DFT results

Formula & Case & Method & Remark & Core-level Ag 3d5/2 binding energy (from the Fermi level, calibrated to one measured line) [eV] & Core-level Ag 3d5/2 binding-energy shift (relative to the substrate's own line) [eV] \\
\hline
bare Ag(111) surface & surface Ag atom (bonded to 9 Ag, and to Cl of the adsorbate; level with the adsorbate-free surface's top heavy atom; one of 7 alike) beside the adsorbed product of the step MoCl5 → MoCl4* + Cl*, at a coverage of 0.87/nm² & PBEsol ΔSCF on r2SCAN+rVV10 geometries & its lab check passed, but had no case like this; may be in another magnetic state; the product may have lower forms & 367.34 & -0.97 \\